Calculated properties

Formula & Symmetry & System & Method & Remark & Result \\
\hline
bixbyite Y₂O₃ & - & Pt diffusing interstitially, path: the lowest for long-range travel, charge +2 & DFT (PBEsol) & a rival form or path lies close; not checked against measurements & migration volume (positive if pressure raises the barrier) -3.7 Å³; rate of change of the diffusion barrier with equibiaxial tensile strain in the (001) plane, lowest value over orientations -124 meV/%; biaxial strain sensitivity of the activation energy for migration, (001) plane, tension positive, signed maximum over orientations 164 meV/%; minimum strain derivative of the migration barrier over orientations, uniaxial stress along [110] (tensile strain positive) -131 meV/%; largest (most positive) strain coefficient of the migration energy among orientations, under uniaxial tension along [110] 121 meV/% \\
cubic Sc₂O₃ & - & Mn diffusing interstitially, path: the lowest for long-range travel, charge +3 & HSE06 hybrid DFT & a rival form or path lies close; not checked against measurements & migration volume (positive if pressure raises the barrier) 5.7 Å³ \\
sphalerite (ZnS) & - & Mg diffusing interstitially, path: the lowest for long-range travel, charge +2 & DFT (PBEsol) & a rival form or path lies close; not checked against measurements & migration volume (positive if pressure raises the barrier) 1.9 Å³; slope of migration energy vs. tensile biaxial strain in the (001) plane -7 meV/%; minimum strain derivative of the migration barrier over orientations, uniaxial stress along [110] (tensile strain positive) -20 meV/%; largest (most positive) strain coefficient of the migration energy among orientations, under uniaxial tension along [110] 13 meV/% \\
HfSiO₄ & I4₁/amd, No. 141 & diffusion of O-site C via O vacancies, path: the lowest for long-range travel along one line, charge -2 & HSE06 hybrid DFT & a rival form or path lies close; not checked against measurements & migration volume (positive if pressure raises the barrier) 7.4 Å³; slope of migration energy vs. tensile biaxial strain in the (001) plane -56 meV/%; minimum strain derivative of the migration barrier over orientations, uniaxial stress along [100] (tensile strain positive) -46 meV/%; largest (most positive) strain coefficient of the migration energy among orientations, under uniaxial tension along [100] -7 meV/% \\
C & Fd-3m & Mo migration by the interstitial mechanism, path: the lowest for long-range travel, charge 0 & HSE06 hybrid DFT & the same calculation in r2SCAN missed its lab check & migration volume (positive if pressure raises the barrier) 1.4 Å³; rate of change of the diffusion barrier with equibiaxial tensile strain in the (001) plane, lowest value over orientations -325 meV/%; biaxial strain sensitivity of the activation energy for migration, (001) plane, tension positive, signed maximum over orientations 61 meV/%; minimum strain derivative of the migration barrier over orientations, uniaxial stress along [110] (tensile strain positive) -305 meV/%; largest (most positive) strain coefficient of the migration energy among orientations, under uniaxial tension along [110] 158 meV/% \\
monoclinic ZrO₂ & P2₁/c, No. 14 & Sb diffusing interstitially, path: the lowest for long-range travel within one plane, charge -1 & r2SCAN meta-GGA & a rival form or path lies close; not checked against measurements & migration volume (positive if pressure raises the barrier) 1.7 Å³; slope of migration energy vs. tensile biaxial strain in the (001) plane -199 meV/%; strain sensitivity of the diffusion (migration) barrier, ∂E_m/∂ε, uniaxial stress along [100], tension positive 53 meV/% \\